In2Al3As5 (Cm) by HISS -> calculated VBM–CBM gap 2.09 eV
Ca<sub>6</sub>PdBi<sub>2</sub>, film, in (10-10) orientation,, about 7 Å thick (on the ordered crystal's own axes) by DFT (PBEsol) -> a-axis lattice constant 4.475 Å, lattice constant b 8.368 Å, mean distance to the closest neighbouring atom 3.090 Å, z<sub>max</sub> − z<sub>min</sub> of the atomic positions 5.593 Å
Ge3Si3C4 (Imm2), In substituting for Ge (site 1 of 3), 1 in 15 by PET-OMat-S (machine-learned potential) -> substitutional energy 0.63 eV
Pt<sub>3</sub>SeTe<sub>5</sub> (No. 157), neutral Te vacancy (VTe) (site 2 of 2), 27-atom cell, from the pure elements by SOGGA (remark: doubtful: it relaxed to a cell whose proportions differ from the given one's by over 8%) -> formation enthalpy 2.18 eV
Cr<sub>5</sub>Fe<sub>3</sub> (No. 65) by DFT (r2SCAN) -> density of electronic states g(E) within roughly 0.2 eV on either side of the Fermi level 0.635 states/eV per atom, spin polarisation near the Fermi level 16.46 %, highest spin moment of any atom 2.695 μ_B
Pt<sub>3</sub>Ni (No. 166), (11-20) surface, 4.1 Å film by DFT (r2SCAN) -> total magnetic moment per atom 0.73 μ_B/atom
LaRhPtAl<sub>2</sub> (No. 129) by DFT (r2SCAN) -> formation enthalpy -1.14 eV per atom
GeSi<sub>3</sub> (No. 59) by DFT-LDA -> V/N 20.3 Å^3/atom
Li2TlAsI6 (R-3), (11-20) surface, 10.8 Å film by HSE12s -> E<sub>vac</sub> − E<sub>CBM</sub> 4.12 eV
NaYP₂S₆ (No. 2), neutral S vacancy (V_S) (site 3 of 6), 40-atom supercell, elemental reference states by DFT (r2SCAN) -> formation enthalpy 1.47 eV
Ti<sub>5</sub>O (No. 15), neutral O interstitial (O<sub>i</sub>), 36-atom cell, Ti-rich by r2SCAN+D3(BJ)-ATM (remark: doubtful: it includes the strain energy of another functional's geometry) -> formation enthalpy 0.29 eV
Ta<sub>2</sub>V<sub>3</sub>W (No. 166), neutral interstitial O atom (O<sub>i</sub>), 24-atom cell by DFT (r2SCAN) -> maximum host-atom displacement Δr<sub>max</sub> 0.212 Å